1. MoS2, sheet: PBE+rVV10L (remark: doubtful: it includes the strain energy of another functional's geometry) formation energy -0.7 eV/atom
2. Sr2HfMnO6 [P4/mmm], -1.2% biaxial strain in the (001) plane: DFT-PBEsol (remark: not the ground state) atomic volume 12 Å³/atom